First-principles data

Compound & Symmetry & System & Method & Remark & Result \\
\hline
Ga$_2$Al$_6$N$_7$P & No. 156 & v$_{\mathrm{Al}}^{0}$ (site 5 of 6), 48 atoms per supercell, pure elements as reference & hybrid DFT (HSE06) & doubtful: it includes the strain energy of another functional's geometry & defect formation energy 1.4 eV \\
RhAu$_3$Cu$_4$ & No. 12 & - & DFT (r2SCAN) & - & volume 14 Å³/atom \\
PbSnSSe & No. 10 & In$_{\mathrm{Pb}}$ (next to 4 S and 2 Se), on 1 of 8 sublattice sites & r2SCAN+rVV10 & doubtful: the cells may differ in a second way, such as a distortion that only some of them made, so their differences needn't come from the stated change & substitution energy 0.3 eV \\
NbSe$_2$Br$_2$ & No. 12 & - & rVV10 & - & energy of formation -0.9 eV/atom \\
SrMg$_3$Cu & No. 11 & - & v2-sregTM & - & density of states within about 0.4 eV of the Fermi level 0.545 states/eV per atom \\
InGaTe$_5$ & No. 36 & - & rev-vdW-DF2 & - & mean electron mass 0.19 m_e \\
Hf3Zr3NbN8 & R-3m & W substituting for Zr, 1 in 6 & DFT-PBEsol & - & lattice constant a 6.324 Å; lattice constant c 15.42 Å; mean distance from the doped site to its 6 nearest neighbours 2.224 Å; change in volume per atom -1.425 % \\
half-Heusler TiPtGe & - & Na$_{\mathrm{Pt}}$, on 1 of 8 sublattice sites & MS0 & - & net spin moment of the cell 1 μB; largest spin moment on one atom 0.190 μB \\
Y6PdNi & Pmc21 & Ti substituting for Y (site 2 of 4), 1 in 24 & vdW-DF2 & doubtful: it includes the strain energy of another functional's geometry & substitution energy 1.1 eV \\
AgIn$_3$Sn$_2$S$_8$ & No. 160 & P$_{\mathrm{Sn}}$ (6-fold site), on 1 of 4 sublattice sites & DFT (r2SCAN) & - & lattice constant a 7.726 Å; lattice constant c 19.31 Å; mean distance from the doped site to its 6 nearest neighbours 2.593 Å; change in volume per atom -0.312 % \\
chalcopyrite copper indium sulfide & No. 122 & Tl$_{\mathrm{In}}$, dopant: Tl, 25% & DFT (LDA) & - & calculated gap between filled and empty levels 0.000 eV \\
TiNb15 & Pm-3m & neutral Nb vacancy (site 1 of 4), 32-atom cell & DFT (r2SCAN) & - & mean outward shift of the defect site's first shell of neighbours -0.149 Å; largest shift of a host atom 0.149 Å \\
TaIr & Pmma & As substituting for Ir (site 1 of 2), 1 in 12 & DFT (r2SCAN) & - & lattice constant a 13.81 Å; lattice constant b 2.855 Å; lattice constant c 4.830 Å; mean distance from the doped site to its 12 nearest neighbours 2.835 Å; change in volume per atom 0.068 % \\
Mg$_4$Pt$_5$Al & No. 123 & (1 0 1) slab, film 8.6 angstroms in thickness & DFT (LDA) & doubtful: it includes the strain energy of another functional's geometry & surface energy 2.2 J/m2 \\
Nb$_5$CrMn$_4$ & No. 123 & (1 0 1) slab, film 11.9 angstroms in thickness & DFT (r2SCAN) & - & mean distance to the nearest neighbour 2.629 Å; distance between the film's outermost nuclei 11.79 Å; shortest distance between two atoms 2.460 Å \\
Mg$_2$HgZnS$_4$ & No. 121 & (1 0 0) slab, film 8.5 angstroms in thickness & DFT (r2SCAN) & - & ionization energy 6.0 eV \\